hydroxylated α-cristobalite SiO2(101) (single silanols, 4.9 OH/nm²), band of the umbrella of CH3 bonded to Si (3 modes per cell) at the reacting site before the step O-SiMe3* + InMe3 → O-InMe2* + SiMe4 (earlier: SiMe3(NMe2) binds at O-H and loses NMe2 as HNMe2), 1.6 nm² cell; GGA-PBEsol (remark: such values missed their lab check in r2SCAN+rVV10); harmonic freq. (intensity-weighted avg.): 1216 cm^-1
hydroxylated monoclinic ZrO2(-111), with 4.5 bridging OH per nm², F atom (bonded to Si, and to Zr of the surface; one of 2 alike) of intact adsorbed SiF4, coverage 0.75 per nm²; HSE06 ΔSCF on r2SCAN+rVV10 geometries (remark: not checked against measurements; a bond of the surface opens); F 1s binding energy minus that of F bonded to Si in gaseous SiF4: -4.46 eV
hexagonal germanium(IV) oxide, hydrogen-aluminum pair (H_i–Al_Ge), charge +1, spin 1/2, about C1 symmetry, nucleus: Al with 4 O at 1.69 to 1.82 Å, part of the defect, 1.82 Å from the atom with the most spin; DD-PBE0 on HSE06 geometries (remark: HSE06, which gave the structure, may spread the hole too far; the isotropic part lacks core polarization); isotropic ²⁷Al HFCC: -28.3 MHz; ²⁷Al dipolar hyperfine coupling b (A_∥ = a_iso + 2b): 1.23 MHz
SiI2OCH(CH3)2 adsorbed on the Si/Ti-terminated Ti5Si3(0001) surface; rev-vdW-DF2 (remark: this method missed its lab check; the program warned about an electronic state; some starts fell apart, so it may be short-lived); formation energy, gas references CH4, H2O, SiH4, HI and H2: -3.57 eV
amorphous Ga-Zn oxide (Ga:Zn = 5:1), Ga atom (with a share of the trapped electrons; neighbours O at 1.91, 2.09, 2.18 and 2.27 Å; nearest metal Zn at 2.58 Å; 1.52 Å from the defect) at an O vacancy with one H 2.4 Å away (charge -1; as H on metal; the missing O was bonded to 2 Ga and 1 Zn; the metals nearest to the vacant site are Ga at 1.5 Å, Zn at 1.7 Å, Ga at 2.1 Å, Ga at 2.6 Å and Ga at 2.9 Å); r²SCAN (remark: such values missed their lab check; a learned potential made the glass; metals trap two of the electrons); C_Q (e²qQ/h) of ⁷¹Ga: -23.1 MHz; η_Q: 0.70
Al2O3(1-102) (α phase, clean surface), etch step CF3I(g) → CF3 (on 1 Al and 1 O) + I (on 2 Al) (CF3I breaking its C-I bond), 1.22 nm² cell; transition-state theory on rev-vdW-DF2//r2SCAN+rVV10 (remark: not checked against measurements); log base 10 of the number of barrier crossings per second per open site from the gas at 25 °C and 1 Torr: -16.3; log base 10 of the number of barrier crossings per second per open site from the gas at 250 °C and 1 Torr: -8.9; log base 10 of the number of barrier crossings per second per open site from the gas at 600 °C and 1 Torr: -4.7; log10 of the elementary-step rate constant in s⁻¹ from the adsorbed state at T = 25 °C: -14.2; log10 of the elementary-step rate constant in s⁻¹ from the adsorbed state at T = 250 °C: -2.7; log10 of the elementary-step rate constant in s⁻¹ from the adsorbed state at T = 600 °C: 3.5
o-hafnium(IV) oxide [#29], hydrogen-titanium pair (H_i–Ti_Hf), charge +2, spin 1/2, about C1 symmetry, nucleus: O with 1 Ti at 1.89 Å and 2 Hf at 2.23 to 2.55 Å, 2.23 Å from the atom with the most spin; PBEsol on HSE06 geometries (remark: the electron may be partly the host's own); Fermi contact hyperfine coupling a_iso of ¹⁷O: -30.3 MHz; anisotropic part b of the ¹⁷O hyperfine interaction (A∥ = a_iso + 2b): -61.9 MHz; ¹⁷O quadrupole coupling constant: -5.52 MHz; Voronoi spin population of the atom: 0.406 electrons
W on the Si site at the (114)[1-10] symmetric tilt grain boundary in C11b MoSi2, one solute atom per 0.81 nm²; r²SCAN (remark: not checked against measurements); solute binding energy at the most stable site relative to a substitutional site in bulk MoSi2, negative if bound: -2.86 eV
Si dangling bond (backed by two C and one N) with an added F near the nitrided SiO2/4H-SiC(11-20) interface, 0.7 Å into the 4H-SiC from interface 2; r²SCAN (remark: one site in one model; shallow levels aren't counted; a lower structure may be missing); thermodynamically stable charge state over the entire 4H-SiC band gap: 0.00 e
thermal ALD of tungsten films on W(110) from W(CO)6, with N2O as the second reactant, doses: 10 Pa for 2 s then 100 Pa for 10 s, with 5 s purges; a mean-field microkinetic model on r2SCAN+rVV10//rev-vdW-DF2 (worse than guessing on published processes) (remark: this model missed its lab check; the model has no sink for the precursor's carbon, so any that stays limits growth; saturation is unsure, as dense layers rebuild the surface; self-limited growth, with solid WO2 favoured); net W growth per cycle at 300 °C: 2.0 atoms/nm²
α-PdCl2(110), reaction Pd* + 2 Cl* + 2 C2H6(g) → Pd vacancy + Pd(C2H5)2(g) + 2 HCl(g) at a top Pd atom (originally bonded to 4 Cl), 1.55 nm² cell; HSE06-D3(BJ)//r2SCAN+rVV10 (remark: r2SCAN+rVV10 missed its lab check on which materials etch); total reaction energy per atom removed: 6.88 eV
Al(N(CH3)2)3Cl(ad) → Al(N(CH3)2)3(ad) + Cl(ad) on Ni2Al3(10-11) (Al-terminated); rev-vdW-DF2 (remark: this method missed its lab check); E_TS − E_IS, with the adsorbed reactant as initial state: 0.85 eV
a shorted capacitor of tetragonal (P4mm) PbZr0.5Ti0.5O3 (001) between Ir(001) electrodes, 17 cation planes thick, ending in PbO, ordered alloy, fcc Ir strained to fit the film, abrupt single-domain model, at the interface that the polarization points toward; r2SCAN+rVV10 (remark: not checked against measurements); surface density of contacts between the film's Pb and the electrode's Ir: 6.3 per nm²; shortest contact distance between film Pb and electrode Ir atoms: 2.68 angstrom; ⟨d⟩ of Pb(film)–Ir(electrode) contacts: 2.68 angstrom
Sb on Nb's site in amorphous NbN, mean over sites; RPBE on r2SCAN geometries (remark: not checked against measurements; a learned potential made the glass); substitution energy with bulk Sb and bulk Nb as reference states: 3.89 eV
gas-phase dissociation AsMe2(OSiMe3) → AsMe(OSiMe3) + CH3; ωB97M-V//ωB97X-D3(BJ) (remark: not checked against measurements); BDE(0 K): 2.72 eV
cyclo[CCH2CHCHCCHCHCH]* → cyclo[CCHCHCHCCHCHCH]* + H* on Rh(100); harmonic transition-state theory on RPBE//rev-vdW-DF2; log10(k_1/s⁻¹), forward step, T = 200 °C: 8.0; log10(k_1/s⁻¹), forward step, T = 300 °C: 8.9; log10(k_1/s⁻¹), forward step, T = 400 °C: 9.5; log10(k_rev/s⁻¹) at 300 °C, per site at unit coverages: 7.1